Calculated properties

With HSE06+D3(BJ), we obtain for the neutral vanadium self-interstitial in TaW2VS8 (P3m1) (36-site supercell) a cell spin magnetic moment of 7.557 μ_B and a highest spin magnetic moment among all atomic sites of 2.817 μ_B.

Calculations on TiAu2 (I4/mmm) with r2SCAN+rVV10 yield a density of states N(E) averaged over approximately EF ± 0.4 eV of 0.498 states/eV per atom, a spin polarization near the Fermi level of 42.38 % and a highest spin magnetic moment among all atomic sites of 0.466 μ_B.

With HISS+SOC, we obtain for ordered In0.2Ga0.8Sb(100) (I-4) (9.8 Å thin film) an electron affinity (EA) of 3.94 eV.

Calculations on a neutral vacant Ti site (Va(Ti)) (14-fold site) in W5V5Ti2 (P3m1) (36-site supercell) with DFT (r2SCAN) yield a mean outward displacement of first-shell atoms from the defect site of -0.045 Å and a maximum change in position of a host atom of 0.109 Å.

Calculations on neutral Al on the Cu site (Al(Cu)) (site 3 of 3) in Al2Cu3Ti5 (P3m1) (relative to the pure elements, supercell of 40 atoms) with PET-OMAD-S (machine-learned potential) yield an E_form of -0.26 eV.

With DFT (LDA), we obtain for Fe3PuB2 (P6/mmm) a density of states N(E) averaged over approximately EF ± 0.4 eV of 1.299 states/eV per atom, a spin polarization near the Fermi level of 59.18 % and a highest spin magnetic moment among all atomic sites of 3.828 μ_B.

Calculations on Ga2GeO5(010) (Cmcm) (9.8 Å thin film) with hybrid DFT (HSE06) yield an electron affinity (EA) of 4.94 eV.

Calculations on PtNiSi2 (P21/m) with hybrid DFT (HSE06) yield an enthalpy of formation of -0.67 eV atom⁻¹.